[r2SCAN+rVV10] SnSbTe3 in P21/m (remark: without scattering by electrons; metallic, and in good metals electrons carry most of the heat; the lattice part leaves out scattering by electrons, so may be too high): lattice thermal conductivity along a at 300 K by the Boltzmann equation in r2SCAN = 2.07 W/(m K), lattice thermal conductivity along b at 300 K by the Boltzmann equation in r2SCAN = 2.23 W/(m K), lattice thermal conductivity along c at 300 K by the Boltzmann equation in r2SCAN = 0.61 W/(m K), mean lattice thermal conductivity with one isotope of each element at 300 K by the Boltzmann equation in r2SCAN = 1.65 W/(m K), lattice thermal conductivity in its best direction at 300 K by the Boltzmann equation in r2SCAN = 2.23 W/(m K)
[r2SCAN meta-GGA] SrBi2O6 in P-31m: lattice thermal conductivity along a at 300 K by the Boltzmann equation in r2SCAN = 6.83 W/(m K), lattice thermal conductivity along b at 300 K by the Boltzmann equation in r2SCAN = 6.83 W/(m K), lattice thermal conductivity along c at 300 K by the Boltzmann equation in r2SCAN = 3.61 W/(m K), free path beyond which half of the heat is carried at 300 K by the Boltzmann equation in r2SCAN = 37.7 nm, mean lattice thermal conductivity with one isotope of each element at 300 K by the Boltzmann equation in r2SCAN = 5.76 W/(m K), share of the heat-carrying phonons' scattering that is by four-phonon collisions at 300 K by the Boltzmann equation in r2SCAN = 5.0 %
[r2SCAN+rVV10] Sr3Se2S in Cc: lattice thermal conductivity along a at 300 K by the Boltzmann equation in r2SCAN = 2.46 W/(m K), lattice thermal conductivity along b at 300 K by the Boltzmann equation in r2SCAN = 2.25 W/(m K), lattice thermal conductivity along c at 300 K by the Boltzmann equation in r2SCAN = 2.55 W/(m K), free path beyond which half of the heat is carried at 300 K by the Boltzmann equation in r2SCAN = 10.6 nm, mean lattice thermal conductivity with one isotope of each element at 300 K by the Boltzmann equation in r2SCAN = 2.43 W/(m K), share of the heat-carrying phonons' scattering that is by four-phonon collisions at 300 K by the Boltzmann equation in r2SCAN = 9.1 %
[r2SCAN meta-GGA] ZrAsTe in Immm (remark: without scattering by electrons; metallic, and in good metals electrons carry most of the heat; the lattice part leaves out scattering by electrons, so may be too high): lattice thermal conductivity along a at 300 K by the Boltzmann equation in r2SCAN = 15.19 W/(m K), lattice thermal conductivity along b at 300 K by the Boltzmann equation in r2SCAN = 6.41 W/(m K), lattice thermal conductivity along c at 300 K by the Boltzmann equation in r2SCAN = 8.52 W/(m K), mean lattice thermal conductivity with one isotope of each element at 300 K by the Boltzmann equation in r2SCAN = 10.45 W/(m K), lattice thermal conductivity in its best direction at 300 K by the Boltzmann equation in r2SCAN = 15.19 W/(m K)